Simulation summary

We ran r2SCAN+U on Cs2BaPu3O12 (space group #2) and found that its total spin magnetic moment with spin-orbit coupling is 1.91 μB per formula unit.